{"compound": "InSiPS2", "space_group": "P2_1/c, #14", "method": "r2SCAN+rVV10", "density ρ [g/cm³]": 3.30, "decomposition energy (negative if stable) [meV/atom]": 46, "cohesive energy (E_coh) [eV/atom]": 3.98}